Task: estimate the r2SCAN meta-GGA result for rosiaite (O₆PbSb₂) (remark: without LO-TO splitting).
Answer: highest optical phonon frequency at Γ 659 1/cm